Simulation summary

1. MoSiC<sub>2</sub> (P-4m2), B-for-C substitution, with 12.5% boron: DFT-r2SCAN lattice constant a 3.151 Å, lattice constant c 4.808 Å, mean distance from the doped site to its 4 nearest neighbours 2.088 Å, change in volume per atom 1.540 %
2. In2Ga5As7 (P1), neutral As vacancy (site 7 of 7), 28-atom cell: DFT (LDA) (remark: doubtful) net spin moment of the cell 0.000 μB, largest spin moment on one atom 0.000 μB
3. Pt2Si (I4/mmm), As substituting for Si, 1 in 8: PET-OMAD-S (machine-learned potential) (remark: doubtful) substitution energy 2.12 eV
4. Mg<sub>2</sub>Sn<sub>3</sub>O<sub>8</sub>(100) surface (C2/m), 14.8 Å thin film: DFT-PBEsol surface energy 0.55 J/m2